Within HSE06, a defect pair of the lithium interstitial and calcium on the gallium site in β-Ga2O3 (C2/m) (charge +1, spin 1/2, on the Ga site with 6 O at a mean 2.00 Å, about C1 symmetry, nucleus: Li with 4 O at 1.74 to 2.26 Å and 3 Ga at 2.34 to 2.54 Å, part of the defect, 5.21 Å from the atom with the most spin) is found to have an a_iso(⁷Li) of 0.00 MHz, an anisotropic ⁷Li hyperfine constant b (A∥ = a + 2b) of 0.19 MHz, an e²qQ/h for ⁷Li of -0.45 MHz, an EFG asymmetry parameter η of 0.28 and a N↑ − N↓ in the atom's Voronoi cell of 0.000 electrons.